DFT results

An ordered monolayer of the aminosilane C14H16F17NSi (O-H* + R-SiMe2(NMe2) → O-SiMe2R* + HNMe2, R = 1H,1H,2H,2H-perfluorodecyl) on α-quartz SiO2(0001) with 9.7 geminal silanols per nm² (2.44 molecules per nm², 2 per cell) was studied in optB88-vdW on rev-vdW-DF2 geometries (remark: this kind of calculation missed its lab check; such changes were mostly too negative), where its work function change upon coating (vacuum level shift, no band bending) equals -0.15 eV.
Within r²SCAN+rVV10, the reaction Si-C + HF → Si-F + H-C of one molecule with one Si-C bond in a-SiOCN containing 11 at.% H (Si40O40N18C10H14 cell) (at the top of the barrier for cleaving one typical 1.84 Å bond between the attacked Si center with 1 O and 3 C ligands and a leaving C connected to 2 H and 2 Si at 105, 109 and 114 degrees to that bond) (remark: the glass is a bond-switching model) is found to have a q_Bader(attacked Si) of 2.88 e, a Bader charge on the leaving C atom of -1.42 e, a net Bader charge on the reacting molecule's F of -0.80 e and a q_Bader(transferred H) of 0.48 e.
Within HSE06 on r²SCAN geometries, an O atom (bonded to 2 Ga and 2 Zn; 2.68 Å from the defect) at an O vacancy holding two H (charge +2; as one H on metal and a hydroxyl; the missing O was bonded to 1 In, 1 Ga and 2 Zn; nearest metals Ga at 1.9 Å, Zn at 2.0 Å, Zn at 2.2 Å, In at 3.1 Å and Ga at 3.5 Å) in amorphous InGaZnO_x (In/Ga/Zn molar ratio 1/3/6) (remark: such values missed their lab check; a learned potential made the glass) is found to have a C_Q(¹⁷O) of -3.32 MHz.
The Fe interstitial (Fe_i) in Si (charge 0, spin 1, about Td symmetry, nucleus: Fe with 10 Si at 2.39 to 2.74 Å, part of the defect and with the most spin) was studied in HSE06 (remark: transition-metal guests' couplings missed their lab check; the orbital term is left out, and may be large), where its ⁵⁷Fe hyperfine principal value of smallest magnitude equals -21.3 MHz, its principal value of A(⁵⁷Fe) with the middle absolute value equals -21.3 MHz, its largest-magnitude principal component of A(⁵⁷Fe) equals -21.3 MHz and its core-polarization contribution to the ⁵⁷Fe isotropic hyperfine coupling constant equals -37.9 MHz.